DFT results

We ran PBEsol on Al₅PAs₄(100) (I4̄, no. 82) (8.9 Å thick film) and found that its surface energy is 1.35 J/m^2.
When the (001) surface of V4GaS8 (F-43m) (14.4 Å film) is calculated with CHGNet 0.3.0 (machine-learned potential), the surface energy is 0.16 J/m^2.
When alpha-CsCl(110) (Pm3̄m, no. 221) (11.5 Å thick film) is calculated with SevenNet-0 (machine-learned potential), the surface energy is 0.12 J/m^2.
We ran MS2 on GaInAsSb(112̄0) (P3m1, no. 156) (8.7 Å thick film) (remark: doubtful: it includes the strain energy of another functional's geometry) and found that its surface energy is 0.48 J/m^2.
We ran CHGNet 0.3.0 (machine-learned potential) on Cd₆S₃TeSe₂(101̄0) (P31m, no. 157) (6.5 Å thick film) and found that its surface energy is 0.15 J/m^2.
We ran MACE-MPA-0 (machine-learned potential) on HfZr₂N₃(001) (I4/mmm, no. 139) (20.6 Å thick film) and found that its surface energy is 1.38 J/m^2.
When CuTlSe₂(110) (I4̄2d, no. 122) (6.2 Å thick film) is calculated with PET-OMat-S (machine-learned potential), the surface energy is 0.29 J/m^2.
We ran revPBE on Ti₂VC₂N(110) (I4mm, no. 107) (8.4 Å thick film) (remark: doubtful: it includes the strain energy of another functional's geometry) and found that its surface energy is 1.15 J/m^2.